Computed values

o-HfO2 (space group Pca21, no. 29), Ti_Hf-V_O associate, charge -2, spin 1, on the O site with 4 Hf at a mean 2.18 Å, about C1 symmetry, nucleus: Ti with 6 O at 2.19 to 2.36 Å, part of the defect and with the most spin; r²SCAN on HSE06 geometries (remark: transition-metal guests' couplings missed their lab check; the electron may be partly the host's own; the orbital term is left out, and may be large; in a test radical the isotropic part was over 25% off the all-electron value); dipolar hyperfine constant T for ⁴⁷Ti (A∥ = a_iso + 2T) -2.88 MHz
MgO, B_Mg-Ti_Mg associate, charge 0, spin 3/2, about C1 symmetry, nucleus: Ti with 6 O at 2.08 to 2.26 Å, part of the defect and with the most spin; DD-PBE0 on HSE06 geometries (remark: transition-metal guests' couplings missed their lab check; a state with opposed spins is lower; the ground state is unsure; the orbital term is left out, and may be large); dipolar hyperfine constant T for ⁴⁷Ti (A∥ = a_iso + 2T) -5.11 MHz